BNT in No. 146 by r2SCAN (remark: without LO-TO splitting) -> highest phonon wavenumber at q = 0 (without LO–TO splitting) 817 cm-1
YTlSnI6 in No. 149 by PBE0 -> calculated band-gap energy 4.10 eV
Y3GaAlSb5 in No. 160 by PET-OMAD-S (machine-learned potential) -> lowest zone-centre optic mode frequency (negative when imaginary) -33.84 cm-1
MgNiCuZn in No. 216, under an applied pressure of 10 GPa by LDA -> lowest zone-centre optic mode frequency (negative when imaginary) 185.0 cm-1
Mg2CdZnSe4 in Cm, +1.6% biaxial strain in the (001) plane by HSE06 -> calculated Eg (direct) 2.529 eV
SrPdAl3 in No. 107 by AM05 -> average volume per atom 20.5 Å³ per atom
Mo2TiS3Se3 in No. 146 by r2SCAN+rVV10 (remark: without LO-TO splitting) -> highest phonon wavenumber at q = 0 (without LO–TO splitting) 400 cm-1
YB in No. 63 by PBEsol -> lowest zone-centre optic mode frequency (negative when imaginary) 137.6 cm-1, λep 0.393, mean free path of electrons at 300 K 6.036 nm
CdS in R3m by r2SCAN+SOC (remark: doubtful: it includes the strain energy of another functional's geometry) -> ΔEf -0.83 eV/atom; vs lab value: CdS (hexagonal, P63mc): formation enthalpy = -161.9 kJ/mol, or -0.839 eV/atom
SrSnN2 in I-42d by PBEsol (remark: doubtful) -> low-frequency dielectric constant 15.9
GaBAs2 in No. 115, under an applied pressure of 6 GPa by r2SCAN -> cell parameter a 3.592 Å, c 5.277 Å, theoretical density 5.619 g/cm³, mean nearest-neighbor separation 2.177 Å, shortest B nearest-neighbour distance 2.119 Å, maximum distance from B to its first-shell neighbors 2.119 Å
PdCu4In in No. 216 by PBEsol -> resistivity ρ at 300 K 14.1 μΩ-cm